First-principles data

1. orthorhombic GeNi₈Si₂ in No. 71: r2SCAN bulk modulus B 211 GPa
2. cubic IrSbTe in No. 198: r2SCAN+D4 bulk modulus B 138 GPa
3. triclinic BBaS₃ in No. 1: r2SCAN+rVV10 bulk modulus B 31 GPa
4. tetragonal Al₂IrO₆ in No. 136: r2SCAN bulk modulus B 244 GPa
5. orthorhombic Nb₂TaW₂ in No. 63: r2SCAN bulk modulus B 230 GPa
6. tetragonal silicon(IV) sulfide: r2SCAN bulk modulus B 30 GPa
7. hexagonal BaLiP in No. 194: r2SCAN bulk modulus B 42 GPa
8. Bi2FeGaO6 in P1: r2SCAN bulk modulus B 81 GPa
9. rhombohedral Fe₆Ge₄Zr in No. 166: r2SCAN bulk modulus B 148 GPa
10. orthorhombic ClNSi in No. 29: r2SCAN bulk modulus B 30 GPa
11. orthorhombic trinickel bis(arsenate): r2SCAN+U bulk modulus B 151 GPa
12. pyrochlore Mn₂O₇Sc₂: r2SCAN+U bulk modulus B 225 GPa
13. melilite-type CoGe₂O₇Sr₂: r2SCAN bulk modulus B 85 GPa
14. orthorhombic Al₂SiTe in No. 33: r2SCAN bulk modulus B 58 GPa
15. monoclinic nickel ultraphosphate in No. 14: r2SCAN+U+rVV10 bulk modulus B 38 GPa
16. orthorhombic AsCuGeTe in No. 31: r2SCAN+rVV10 bulk modulus B 66 GPa
17. cubic AlO₂Tl in No. 227: r2SCAN bulk modulus B 107 GPa
18. Ti2Co3Pt3 in Pmmm: r2SCAN bulk modulus B 215 GPa
19. triclinic copper(II) metavanadate: r2SCAN+U+rVV10 bulk modulus B 97 GPa
20. orthorhombic Mn₃NiP₂ in No. 26: r2SCAN bulk modulus B 98 GPa
21. orthorhombic FO₃Rb₇ in No. 63: r2SCAN bulk modulus B 25 GPa
22. orthorhombic BaGa₂Se₂Te₂ in No. 66: r2SCAN+rVV10 bulk modulus B 29 GPa
23. orthorhombic B₂CaLi₄O₆ in No. 58: r2SCAN bulk modulus B 86 GPa
24. trigonal As₄GeTe₇ in No. 164: r2SCAN+D4 bulk modulus B 35 GPa